Relaxed structures from a DFT study of these cases, among others:
- the reaction 1/2 F2(g) → F(surface) on initially bare Au(111), after adsorbing 1.1 F per nm²
- the reaction F(g) → F(surface) on initially bare Au(111), after adsorbing 1.1 F per nm²
- the reaction HF(g) → F(surface) + 1/2 H2(g) on initially bare Au(111), after adsorbing 1.1 F per nm²
- the removal of one surface atom as Au(g) on initially bare Au(111), after adsorbing 1.1 F per nm²
- the removal of one surface atom as AuF(g) on initially bare Au(111), after adsorbing 1.1 F per nm²
- the removal of one surface atom as Au(g) on bare Au(111)
- the reaction 1/2 F2(g) → F(surface) on initially bare Au(111), after adsorbing 3.4 F per nm²
- the reaction F(g) → F(surface) on initially bare Au(111), after adsorbing 3.4 F per nm²

They can include metastable forms and reference structures, such as a clean host or a free molecule. Learned potentials proposed many of the starting structures, and made any amorphous part.

The surface at one coverage (Au60F), relaxed in r2SCAN+rVV10 with the first 24 atoms held:
61
Lattice="10.0437 0 0 -5.0219 8.6981 0 0 0 29" pbc="T T F"
Au 3.348 0 2
Au 8.37 0 2
Au 0.837 1.45 2
Au 5.859 1.45 2
Au -1.674 2.899 2
Au 3.348 2.899 2
Au 0.837 4.349 2
Au 5.859 4.349 2
Au -1.674 5.799 2
Au 3.348 5.799 2
Au -4.185 7.248 2
Au 0.837 7.248 2
Au 1.674 0 4.367
Au 6.696 0 4.367
Au -0.837 1.45 4.367
Au 4.185 1.45 4.367
Au 1.674 2.899 4.367
Au 6.696 2.899 4.367
Au -0.837 4.349 4.367
Au 4.185 4.349 4.367
Au -3.348 5.799 4.367
Au 1.674 5.799 4.367
Au -0.837 7.248 4.367
Au 4.185 7.248 4.367
Au 5.02 0.001 6.725
Au 2.511 1.45 6.725
Au 7.515 1.44 6.724
Au -0.019 2.891 6.729
Au 5.015 2.89 6.737
Au 2.509 4.33 6.724
Au 7.515 4.341 6.724
Au -0.006 5.79 6.719
Au 5.022 5.781 6.724
Au 2.511 7.229 6.729
Au -2.511 7.251 6.731
Au 5.016 8.689 6.718
Au 0.837 1.427 9.065
Au 5.839 1.449 9.124
Au 3.353 2.884 9.124
Au 8.369 2.883 9.083
Au 0.836 4.338 9.066
Au 5.839 4.319 9.123
Au -1.688 5.77 9.067
Au 3.331 5.792 9.083
Au 0.814 7.24 9.065
Au 5.838 7.224 9.067
Au -1.69 8.674 9.088
Au 3.335 8.694 9.066
Au 1.652 2.884 11.444
Au 1.667 8.674 11.444
Au 4.073 1.26 11.456
Au -0.792 1.414 11.491
Au 6.884 2.886 11.45
Au -0.791 4.353 11.494
Au 4.075 4.508 11.45
Au 1.617 5.822 11.491
Au 6.688 5.79 11.452
Au -0.86 7.174 11.496
Au 4.161 7.293 11.494
Au -3.405 8.643 11.496
F 5.007 2.878 12.854

The surface at one coverage (Au60F3), relaxed in r2SCAN+rVV10 with the first 24 atoms held:
63
Lattice="10.0437 0 0 -5.0219 8.6981 0 0 0 29" pbc="T T F"
Au 3.348 0 2
Au 8.37 0 2
Au 0.837 1.45 2
Au 5.859 1.45 2
Au -1.674 2.899 2
Au 3.348 2.899 2
Au 0.837 4.349 2
Au 5.859 4.349 2
Au -1.674 5.799 2
Au 3.348 5.799 2
Au -4.185 7.248 2
Au 0.837 7.248 2
Au 1.674 0 4.367
Au 6.696 0 4.367
Au -0.837 1.45 4.367
Au 4.185 1.45 4.367
Au 1.674 2.899 4.367
Au 6.696 2.899 4.367
Au -0.837 4.349 4.367
Au 4.185 4.349 4.367
Au -3.348 5.799 4.367
Au 1.674 5.799 4.367
Au -0.837 7.248 4.367
Au 4.185 7.248 4.367
Au 2.503 1.433 6.742
Au 7.539 1.433 6.745
Au -0.012 2.891 6.717
Au 5.022 2.882 6.716
Au 2.499 4.34 6.717
Au 7.526 4.332 6.721
Au -0.014 5.793 6.746
Au 5.007 5.771 6.742
Au -2.523 7.223 6.716
Au 2.502 7.232 6.721
Au 0.002 8.681 6.716
Au 5.009 8.674 6.717
Au 0.811 1.416 9.059
Au 5.844 1.416 9.073
Au 3.341 2.877 9.06
Au 8.35 2.857 9.102
Au 0.824 4.316 9.076
Au 5.842 4.326 9.098
Au -1.678 5.764 9.103
Au 3.344 5.768 9.099
Au 0.818 7.205 9.102
Au 5.845 7.216 9.072
Au -1.682 8.655 9.056
Au 3.327 8.673 9.103
Au 6.581 2.958 11.414
Au -0.891 4.171 11.418
Au 1.801 5.723 11.416
Au -3.228 5.797 11.415
Au 4.138 7.345 11.413
Au 1.558 8.556 11.418
Au -0.686 1.41 11.484
Au 4.154 1.41 11.459
Au 1.671 2.845 11.457
Au 4.094 4.172 11.478
Au -0.932 7.348 11.481
Au -3.351 8.675 11.459
F 7.474 1.398 12.909
F 0.013 5.705 12.909
F 5.035 5.799 12.914

The surface at one coverage (Au60F4), relaxed in r2SCAN+rVV10 with the first 24 atoms held:
64
Lattice="10.0437 0 0 -5.0219 8.6981 0 0 0 29" pbc="T T F"
Au 3.348 0 2
Au 8.37 0 2
Au 0.837 1.45 2
Au 5.859 1.45 2
Au -1.674 2.899 2
Au 3.348 2.899 2
Au 0.837 4.349 2
Au 5.859 4.349 2
Au -1.674 5.799 2
Au 3.348 5.799 2
Au -4.185 7.248 2
Au 0.837 7.248 2
Au 1.674 0 4.367
Au 6.696 0 4.367
Au -0.837 1.45 4.367
Au 4.185 1.45 4.367
Au 1.674 2.899 4.367
Au 6.696 2.899 4.367
Au -0.837 4.349 4.367
Au 4.185 4.349 4.367
Au -3.348 5.799 4.367
Au 1.674 5.799 4.367
Au -0.837 7.248 4.367
Au 4.185 7.248 4.367
Au 2.505 1.44 6.75
Au 7.526 1.44 6.75
Au -0.007 2.89 6.714
Au 5.015 2.89 6.714
Au 2.505 4.339 6.714
Au 7.527 4.339 6.714
Au -0.006 5.789 6.75
Au 5.015 5.789 6.75
Au -2.518 7.239 6.714
Au 2.504 7.239 6.714
Au -0.006 8.688 6.714
Au 5.016 8.688 6.714
Au 0.827 1.432 9.081
Au 5.849 1.432 9.082
Au 3.335 2.879 9.082
Au 8.357 2.879 9.082
Au 0.824 4.333 9.081
Au 5.846 4.333 9.082
Au -1.683 5.781 9.082
Au 3.338 5.781 9.081
Au 0.824 7.228 9.082
Au 5.846 7.228 9.082
Au -1.686 8.682 9.082
Au 3.336 8.682 9.081
Au -0.714 1.429 11.426
Au 4.308 1.43 11.426
Au 1.593 2.997 11.425
Au 6.615 2.997 11.425
Au -0.918 4.211 11.426
Au 4.104 4.211 11.426
Au -3.225 5.779 11.426
Au 1.797 5.778 11.426
Au -0.918 7.346 11.425
Au 4.104 7.346 11.425
Au -3.429 8.56 11.426
Au 1.593 8.56 11.426
F 2.497 1.427 12.91
F 7.519 1.427 12.91
F -0.014 5.777 12.91
F 5.008 5.777 12.91

The surface at one coverage (Au60F6), relaxed in r2SCAN+rVV10 with the first 24 atoms held:
66
Lattice="10.0437 0 0 -5.0219 8.6981 0 0 0 29" pbc="T T F"
Au 3.348 0 2
Au 8.37 0 2
Au 0.837 1.45 2
Au 5.859 1.45 2
Au -1.674 2.899 2
Au 3.348 2.899 2
Au 0.837 4.349 2
Au 5.859 4.349 2
Au -1.674 5.799 2
Au 3.348 5.799 2
Au -4.185 7.248 2
Au 0.837 7.248 2
Au 1.674 0 4.367
Au 6.696 0 4.367
Au -0.837 1.45 4.367
Au 4.185 1.45 4.367
Au 1.674 2.899 4.367
Au 6.696 2.899 4.367
Au -0.837 4.349 4.367
Au 4.185 4.349 4.367
Au -3.348 5.799 4.367
Au 1.674 5.799 4.367
Au -0.837 7.248 4.367
Au 4.185 7.248 4.367
Au 2.508 1.445 6.711
Au 7.53 1.445 6.711
Au -0.002 2.884 6.734
Au 5.02 2.884 6.734
Au 2.502 4.346 6.716
Au 7.524 4.346 6.716
Au -0.005 5.796 6.708
Au 5.017 5.796 6.708
Au 0.001 8.685 6.739
Au 5.023 8.685 6.739
Au -2.521 7.248 6.758
Au 2.501 7.248 6.758
Au 3.346 0.004 9.088
Au 8.368 0.004 9.087
Au 0.857 1.448 9.093
Au 5.879 1.448 9.094
Au -1.671 2.912 9.062
Au 3.351 2.912 9.062
Au 0.844 4.349 9.074
Au 5.866 4.349 9.075
Au -1.674 5.805 9.076
Au 3.347 5.805 9.076
Au 0.818 7.236 9.119
Au 5.84 7.236 9.119
Au 1.602 0.13 11.448
Au 6.624 0.13 11.448
Au 4.137 1.382 11.371
Au 9.159 1.383 11.37
Au 1.837 2.922 11.397
Au 6.858 2.921 11.397
Au -0.719 4.448 11.358
Au 4.303 4.448 11.358
Au -3.363 5.941 11.425
Au 1.66 5.941 11.425
Au -0.749 7.266 11.474
Au 4.273 7.266 11.474
F 0.109 2.732 12.886
F 5.131 2.732 12.886
F -2.344 4.731 12.957
F 2.679 4.732 12.957
F -2.165 7.914 13.057
F 2.858 7.915 13.057

The surface at one coverage (Au60F6), relaxed in r2SCAN+rVV10 with the first 24 atoms held:
66
Lattice="10.0437 0 0 -5.0219 8.6981 0 0 0 29" pbc="T T F"
Au 3.348 0 2
Au 8.37 0 2
Au 0.837 1.45 2
Au 5.859 1.45 2
Au -1.674 2.899 2
Au 3.348 2.899 2
Au 0.837 4.349 2
Au 5.859 4.349 2
Au -1.674 5.799 2
Au 3.348 5.799 2
Au -4.185 7.248 2
Au 0.837 7.248 2
Au 1.674 0 4.367
Au 6.696 0 4.367
Au -0.837 1.45 4.367
Au 4.185 1.45 4.367
Au 1.674 2.899 4.367
Au 6.696 2.899 4.367
Au -0.837 4.349 4.367
Au 4.185 4.349 4.367
Au -3.348 5.799 4.367
Au 1.674 5.799 4.367
Au -0.837 7.248 4.367
Au 4.185 7.248 4.367
Au 2.507 1.434 6.715
Au 7.527 1.437 6.715
Au -0.016 2.89 6.74
Au 5.01 2.885 6.711
Au 2.496 4.333 6.695
Au 7.53 4.348 6.735
Au -0.011 5.779 6.745
Au 5.019 5.796 6.723
Au -2.51 7.224 6.734
Au 2.506 7.241 6.739
Au -0.01 8.681 6.721
Au 5.008 8.689 6.734
Au 3.312 5.755 9.038
Au 3.348 0.01 9.112
Au 8.335 0 9.099
Au 0.851 1.431 9.075
Au 5.791 1.414 9.094
Au 3.351 2.831 9.108
Au 8.357 2.873 9.085
Au 0.831 4.327 9.088
Au 5.825 4.306 9.056
Au -1.696 5.771 9.139
Au 0.797 7.25 9.083
Au 5.857 7.225 9.068
Au 6.794 2.832 11.335
Au 4.067 4.389 11.346
Au 6.756 0.002 11.438
Au 9.209 1.318 11.414
Au 1.633 3.018 11.372
Au 6.609 5.708 11.437
Au 1.571 5.845 11.405
Au -0.987 7.156 11.441
Au 4.127 7.225 11.379
Au -3.429 8.529 11.394
Au -0.911 4.418 11.485
F 2.254 1.423 12.691
F 5.127 2.954 12.676
F -0.02 8.607 12.7
F -0.516 2.844 13.019
F 2.093 5.858 13.729
Au 4.065 5.865 13.75
F 6.034 5.888 13.767

The surface at one coverage (Au60F9), relaxed in r2SCAN+rVV10 with the first 24 atoms held:
69
Lattice="10.0437 0 0 -5.0219 8.6981 0 0 0 29" pbc="T T F"
Au 3.348 0 2
Au 8.37 0 2
Au 0.837 1.45 2
Au 5.859 1.45 2
Au -1.674 2.899 2
Au 3.348 2.899 2
Au 0.837 4.349 2
Au 5.859 4.349 2
Au -1.674 5.799 2
Au 3.348 5.799 2
Au -4.185 7.248 2
Au 0.837 7.248 2
Au 1.674 0 4.367
Au 6.696 0 4.367
Au -0.837 1.45 4.367
Au 4.185 1.45 4.367
Au 1.674 2.899 4.367
Au 6.696 2.899 4.367
Au -0.837 4.349 4.367
Au 4.185 4.349 4.367
Au -3.348 5.799 4.367
Au 1.674 5.799 4.367
Au -0.837 7.248 4.367
Au 4.185 7.248 4.367
Au 10.032 0.012 6.735
Au 7.531 1.438 6.704
Au 0.01 2.896 6.726
Au 5.016 2.88 6.716
Au 2.505 4.334 6.749
Au 7.528 4.349 6.738
Au 0 5.796 6.705
Au 5.004 5.775 6.711
Au 2.504 7.234 6.731
Au -2.509 7.252 6.704
Au -0.001 8.696 6.742
Au 2.518 1.458 6.752
Au 8.38 2.865 9.033
Au 5.857 7.235 8.996
Au 3.345 0.013 9.102
Au 0.867 1.433 9.108
Au 5.858 1.453 9.074
Au 3.362 2.975 9.135
Au 0.821 4.359 9.083
Au 5.883 4.378 9.086
Au -1.73 5.807 9.091
Au 3.355 5.823 9.128
Au 0.809 7.245 9.083
Au 3.373 8.626 9.11
F 5.612 6.754 11.247
Au 6.855 0.009 11.349
Au 6.703 2.857 11.329
Au -0.917 7.22 11.349
Au -0.84 1.463 11.367
Au 4.077 1.689 11.426
Au -0.843 4.345 11.357
Au 4.431 4.492 11.416
Au 1.606 5.906 11.362
Au 1.763 0.067 11.473
Au 1.538 2.821 11.474
F 5.18 0.364 12.811
F 2.447 4.373 12.807
F 2.515 7.133 13.428
Au -2.306 5.037 13.496
F -1.234 6.685 13.547
F 9.008 0.714 13.613
F 6.692 3.362 13.55
F 4.833 5.628 13.603
Au 4.404 7.513 13.604
F -3.759 7.958 13.716

The surface at one coverage (Au60F12), relaxed in r2SCAN+rVV10 with the first 24 atoms held:
72
Lattice="10.0437 0 0 -5.0219 8.6981 0 0 0 29" pbc="T T F"
Au 3.348 0 2
Au 8.37 0 2
Au 0.837 1.45 2
Au 5.859 1.45 2
Au -1.674 2.899 2
Au 3.348 2.899 2
Au 0.837 4.349 2
Au 5.859 4.349 2
Au -1.674 5.799 2
Au 3.348 5.799 2
Au -4.185 7.248 2
Au 0.837 7.248 2
Au 1.674 0 4.367
Au 6.696 0 4.367
Au -0.837 1.45 4.367
Au 4.185 1.45 4.367
Au 1.674 2.899 4.367
Au 6.696 2.899 4.367
Au -0.837 4.349 4.367
Au 4.185 4.349 4.367
Au -3.348 5.799 4.367
Au 1.674 5.799 4.367
Au -0.837 7.248 4.367
Au 4.185 7.248 4.367
Au 2.508 1.434 6.725
Au 7.531 1.446 6.707
Au -0.014 2.899 6.736
Au 5.023 2.884 6.731
Au 2.502 4.337 6.684
Au -0.012 5.792 6.748
Au 5.019 5.791 6.72
Au -2.505 7.235 6.704
Au 2.509 7.242 6.735
Au -0.004 8.693 6.725
Au 5.008 8.688 6.725
Au -2.5 4.34 6.75
Au 3.349 5.781 9.044
Au -4.132 7.256 9.04
Au 3.383 0.011 9.104
Au 8.351 0.023 9.08
Au 0.815 1.421 9.059
Au 5.824 1.455 9.105
Au -1.657 2.924 9.143
Au 3.353 2.852 9.068
Au 0.818 4.343 9.083
Au 5.853 4.351 9.069
Au 0.832 7.257 9.072
Au -1.653 5.753 9.163
F 4.338 7.335 10.989
Au 6.7 0.093 11.34
Au 1.674 2.918 11.279
Au 6.785 2.922 11.344
Au 4.069 4.395 11.304
Au 1.674 5.865 11.314
Au -0.809 1.506 11.387
Au -3.342 5.816 11.351
Au -0.834 7.209 11.377
Au -3.238 8.692 11.367
F -0.382 4.386 12.084
F 5.188 3.233 12.81
F 4.783 0.224 12.991
Au 3.214 1.407 13.229
F 0.132 0.117 13.373
F 5.608 6.117 13.404
F 2.855 5.687 13.497
Au 4.022 7.242 13.512
F 2.44 8.362 13.524
F 8.402 2.481 13.573
F 1.695 2.638 13.568
F -1.403 6.351 13.636
Au -1.553 4.417 13.656
F 7.384 4.449 15.184

The surface at one coverage (Au60F18), relaxed in r2SCAN+rVV10 with the first 24 atoms held:
78
Lattice="10.0437 0 0 -5.0219 8.6981 0 0 0 29" pbc="T T F"
Au 3.348 0 2
Au 8.37 0 2
Au 0.837 1.45 2
Au 5.859 1.45 2
Au -1.674 2.899 2
Au 3.348 2.899 2
Au 0.837 4.349 2
Au 5.859 4.349 2
Au -1.674 5.799 2
Au 3.348 5.799 2
Au -4.185 7.248 2
Au 0.837 7.248 2
Au 1.674 0 4.367
Au 6.696 0 4.367
Au -0.837 1.45 4.367
Au 4.185 1.45 4.367
Au 1.674 2.899 4.367
Au 6.696 2.899 4.367
Au -0.837 4.349 4.367
Au 4.185 4.349 4.367
Au -3.348 5.799 4.367
Au 1.674 5.799 4.367
Au -0.837 7.248 4.367
Au 4.185 7.248 4.367
Au 2.488 1.443 6.726
Au 7.544 1.432 6.729
Au 5.025 2.89 6.717
Au -2.496 4.323 6.72
Au 2.51 4.319 6.716
Au 0.008 5.791 6.731
Au 5.014 5.778 6.726
Au -2.526 7.228 6.719
Au 2.507 7.24 6.727
Au -0.007 8.685 6.718
Au 5.015 8.681 6.705
Au 0.003 2.878 6.752
Au 3.334 5.752 9.034
Au -1.667 8.626 9.037
Au 0.811 1.415 9.104
Au 5.932 1.443 9.058
Au 3.406 2.832 9.059
Au 0.806 4.29 9.104
Au 5.935 4.328 9.073
Au -1.605 5.773 9.072
Au 0.802 7.243 9.111
Au 5.876 7.18 9.061
Au 3.294 8.649 9.099
Au -1.671 2.904 9.161
Au 4.236 1.287 11.345
Au 9.159 1.253 11.334
Au 4.291 4.372 11.329
Au 1.747 5.727 11.27
Au 4.301 7.183 11.317
F 0.718 8.373 11.289
Au -3.284 8.612 11.304
F -2.275 6.096 11.409
Au 1.998 2.803 11.455
Au 7.116 4.221 11.601
F 6.464 2.36 11.826
F -0.052 3.293 12.01
F 0.279 5.891 12.948
F -1.36 8.215 13.136
F 3.065 7.102 13.343
F 1.366 1.116 13.463
F 8.418 1.433 13.549
F -4.098 7.137 13.495
F 4.274 4.573 13.665
F -2.089 4.206 13.821
Au -0.008 7.377 14.208
Au 2.835 5.532 14.522
Au -1.037 2.891 14.731
Au -4.58 8.585 14.658
F 1.362 6.539 15.406
F 4.772 0.069 15.462
F 2.532 4.023 15.613
F -0.04 1.482 15.768
F 4.531 7.392 15.813
F -0.448 4.277 15.877

The surface at one coverage (Au60F24), relaxed in r2SCAN+rVV10 with the first 24 atoms held:
84
Lattice="10.0437 0 0 -5.0219 8.6981 0 0 0 29" pbc="T T F"
Au 3.348 0 2
Au 8.37 0 2
Au 0.837 1.45 2
Au 5.859 1.45 2
Au -1.674 2.899 2
Au 3.348 2.899 2
Au 0.837 4.349 2
Au 5.859 4.349 2
Au -1.674 5.799 2
Au 3.348 5.799 2
Au -4.185 7.248 2
Au 0.837 7.248 2
Au 1.674 0 4.367
Au 6.696 0 4.367
Au -0.837 1.45 4.367
Au 4.185 1.45 4.367
Au 1.674 2.899 4.367
Au 6.696 2.899 4.367
Au -0.837 4.349 4.367
Au 4.185 4.349 4.367
Au -3.348 5.799 4.367
Au 1.674 5.799 4.367
Au -0.837 7.248 4.367
Au 4.185 7.248 4.367
Au 10.035 0.004 6.746
Au 2.522 1.429 6.715
Au 7.535 1.435 6.712
Au 0.008 2.901 6.721
Au 5.037 2.898 6.735
Au 2.524 4.324 6.705
Au 7.524 4.353 6.746
Au 0.011 5.778 6.715
Au 5.024 5.784 6.712
Au 2.526 7.247 6.735
Au -2.503 7.25 6.721
Au 0.013 8.673 6.705
Au 5.927 1.433 9.038
Au -1.599 2.895 9.041
Au 3.416 5.783 9.038
Au -4.11 7.245 9.041
Au 0.837 1.391 9.108
Au 3.436 2.898 9.063
Au 0.827 4.333 9.085
Au -1.674 5.74 9.108
Au 0.925 7.247 9.063
Au -1.684 8.683 9.085
Au 8.404 0.019 9.173
Au 5.893 4.368 9.173
Au 1.805 2.841 11.202
F 7.434 2.884 11.202
Au -0.706 7.19 11.202
F 4.923 7.233 11.202
Au 4.37 1.335 11.27
Au 1.859 5.684 11.27
Au 7.256 0.936 11.638
Au 4.745 5.285 11.638
F -0.299 4.328 12.038
F -2.809 8.678 12.038
F -0.182 1.193 12.111
F -2.693 5.543 12.111
F 4.613 3.434 12.344
F 2.102 7.783 12.344
Au 0.794 0.02 13.334
Au -1.717 4.369 13.334
F 1.87 2.638 13.453
F -0.641 6.987 13.453
F 4.258 1.065 13.592
F 1.747 5.414 13.592
F 6.941 1.667 13.961
F 4.43 6.016 13.961
F -0.727 3.277 14.547
F -3.238 7.626 14.547
F 9.315 0.073 14.641
F 6.804 4.422 14.641
Au 2.341 3.972 14.763
Au -0.17 8.321 14.763
Au 6.076 2.721 15.352
Au 3.565 7.07 15.352
F 2.91 2.555 15.889
F 0.398 6.904 15.889
F 5.348 1.029 16.105
F 2.837 5.378 16.105
F 5.272 3.787 16.701
F 2.761 8.136 16.701
